Simulation summary

- LaFeAl3 [Pm-3m]: revTPSS (remark: doubtful: it includes the strain energy of another functional's geometry) ΔE_f -0.37 eV atom⁻¹
- YCaS2 [P4/mmm]: r2SCAN+SOC (remark: doubtful: it includes the strain energy of another functional's geometry) ΔE_f -2.37 eV atom⁻¹
- AlNiRuCo [P4/nmm], superlattice with a 1 + 1 repeat: TM (remark: doubtful: it includes the strain energy of another functional's geometry) ΔE_f -0.19 eV atom⁻¹
- Ir5Mn [Cmmm]: MACE-MPA-0 (machine-learned potential) ΔE_f -0.11 eV atom⁻¹
- Pt4NiCu3 [P4/mmm]: SevenNet-0 (machine-learned potential) ΔE_f -0.15 eV atom⁻¹
- AgInSTe [R3m]: HSE06 hybrid DFT (remark: doubtful: it includes the strain energy of another functional's geometry) ΔE_f -0.30 eV atom⁻¹
- orthorhombic SnTi3: HSE06 hybrid DFT ΔE_f -0.32 eV atom⁻¹
- dimagnesium tricarbide [C2/m]: r2SCAN meta-GGA ΔE_f 0.03 eV atom⁻¹; vs measured: Mg2C3 (Pnnm): formation enthalpy = 79.5 kJ/mol, or 0.165 eV/atom (298 K)
- Cu6CrHf [P4/mmm], superlattice with a 1 + 1 repeat: vdW-DF-cx (remark: doubtful: it includes the strain energy of another functional's geometry) ΔE_f 0.20 eV atom⁻¹
- VCoNiSi3 [R3m]: rMS-RPBEl (remark: doubtful: it includes the strain energy of another functional's geometry) ΔE_f -0.40 eV atom⁻¹
- BiIn2CuPd [P3m1]: DFT (PBEsol) ΔE_f -0.11 eV atom⁻¹
- barium trisulfide [Aea2]: PET-MAD-S 1.6 (machine-learned potential) ΔE_f -1.31 eV atom⁻¹